When GeC (Pm, no. 6) (uniaxially strained by +1% along [100]) is calculated with DFT (PBE), the volume is 12.7 Å³/atom.

We ran PBE+D3(BJ) on Sb2AlAs3 (I-4m2, no. 119) and found that its volume is 28.2 Å³/atom.

When Pr4Co5P5 (Cmcm, no. 63) is calculated with DFT (PBE), the volume is 17.2 Å³/atom.

When Al2SeS (R3m) is calculated with r²SCAN+D3(BJ), the volume is 23.2 Å³/atom.

We ran DFT (PBE) on B4N3P (Cm, no. 8) (+1.5% isotropic strain within the (001) plane) and found that its volume is 7.6 Å³/atom.

We ran r2SCAN meta-GGA on Pb2NCl (R-3m, no. 166) (P = 2 GPa) and found that its volume is 21.6 Å³/atom.

When Zn2SSe (P3m1) (at 1.5 GPa) is calculated with Stillinger-Weber (force field), the volume is 21.1 Å³/atom.

We ran DFT (PBEsol) on K3Cl2Br (I4/mmm, no. 139) and found that its volume is 32.0 Å³/atom.

We ran DFT (PBEsol) on ordered TiGe0.25Si1.75 (C2, no. 5) (uniaxially strained by -3.6% along [010]) and found that its volume is 13.6 Å³/atom.

When Ti3Si3S2O2 (C2, no. 5) is calculated with DFT (PBE), the volume is 14.7 Å³/atom.

We ran DFT-LDA on TiSiO4 (Pmma, no. 51) and found that its volume is 20.1 Å³/atom.

We ran PBE+U on LiFeS2O8 (P21) and found that its volume is 11.8 Å³/atom.